HISS predicts that rhombohedral Cd₂SeTe [R3m, #160] has a computed minimum vertical band gap of 1.329 eV.
LAK predicts that Cs2AuPbF6 [Fm-3m] (remark: doubtful: it includes the strain energy of another functional's geometry) has a formation energy per atom of -2.40 eV per atom.